According to SG4, a neutral Cu self-interstitial (Cu(i)) in BaCuAs (space group P6_3/mmc) (24-atom host supercell, chemical potentials taken from the elemental phases) (remark: doubtful: it includes the strain energy of another functional's geometry) has an E_form of 1.84 eV. At the DFT-PBEsol level, neutral antisite Al on the Cu sublattice (Al(Cu)) in Pt4Cu2Al9 (space group P-1) (30-atom host supercell, chemical potentials taken from the elemental phases) shows an E_form of 1.27 eV. At the DFT-HSE06 level, a neutral In-site vacancy (V(In)) (next to 3 Ag, 6 In, 1 Ni and 1 Pd) in PdNi2Ag3In9 (space group P3m1) (45-atom host supercell, chemical potentials taken from the elemental phases) (remark: doubtful: it includes the strain energy of another functional's geometry) shows an E_form of 1.16 eV. At the PET-OMat-S (machine-learned potential) level, a neutral Pt-on-Ni antisite (next to 6 Ni and 6 Pt) in NiPt (space group P2/m) (36-atom cell, Ni-rich) shows an E_form of 0.16 eV. According to DFT-r2SCAN, a neutral Sc-on-Ru antisite (site 2 of 3) in Sc6Ru5Fe (space group Immm) (24-atom cell, from the pure elements) (remark: doubtful) has an E_form of 1.15 eV. According to MACE-MPA-0 (machine-learned potential), a neutral Ge-on-Mn antisite in YCuMnGe2 (space group I-4m2) (25-atom cell, from the pure elements) has an E_form of 1.39 eV. According to DFT-HSE06, neutral antisite N on the C sublattice (N(C)) in Ti6CN (space group P-31c) (48-atom host supercell, chemical potentials taken from the elemental phases) (remark: doubtful: it includes the strain energy of another functional's geometry) has an E_form of -2.21 eV. According to DFT-HSE06, a neutral Au-site vacancy (V(Au)) in BaMg2Au2 (space group I4/mmm) (25-atom host supercell, chemical potentials taken from the elemental phases) (remark: doubtful: it includes the strain energy of another functional's geometry) has an E_form of 1.59 eV. At the MS1 level, a neutral Au-site vacancy (V(Au)) (next to 5 Au and 7 Cu) in Au5Cu7 (space group C2/m) (supercell of 36 atoms, under copper-rich conditions) (remark: doubtful: it includes the strain energy of another functional's geometry) shows an E_form of 1.09 eV. At the DFT-PBEsol level, a neutral Ta-site vacancy (V(Ta)) in TaMo2Si6 (space group C222) (36-atom host supercell, chemical potentials taken from the elemental phases) shows an E_form of 3.24 eV. At the DFT-r2SCAN level, a neutral S-site vacancy (V(S)) (site 1 of 3) in BeLa3CrS7 (space group P6_3) (24-atom host supercell, chemical potentials taken from the elemental phases) (remark: not the ground state) shows an E_form of 3.76 eV. At the r2SCAN+SOC level, a neutral Nb-site vacancy (V(Nb)) in Ti2NbGe2 (space group P4/mbm) (40-atom host supercell, chemical potentials taken from the elemental phases) shows an E_form of 3.01 eV. According to DFT-r2SCAN, a neutral O-site vacancy (V(O)) (site 2 of 2) in LiFeTi2O6 (space group R3) (40-atom host supercell, chemical potentials taken from the elemental phases) (remark: not the ground state) has an E_form of 4.20 eV. According to DFT-PBEsol, a neutral Mg-site vacancy (V(Mg)) (site 2 of 2) in Mg2Au (space group Pnma) (supercell of 24 atoms, under magnesium-rich conditions) has an E_form of 1.27 eV. At the DFT-HSE06 level, a neutral In-on-Pd antisite (site 1 of 5) in WPd12In3 (space group P4/mmm) (32-atom cell, from the pure elements) (remark: doubtful: it includes the strain energy of another functional's geometry) shows an E_form of 0.79 eV. At the DFT-r2SCAN level, a neutral Sr-on-Mg antisite in SrMg2Ag2Sn2 (space group R-3m) (28-atom cell, from the pure elements) (remark: doubtful: this method may have relaxed the cell to another structure than the given one) shows an E_form of 0.38 eV.